Simulation summary

[PBEsol+DMFT] NbTaTi4Cr2N8 [No. 12]: calculated electronic band gap = 0.00 eV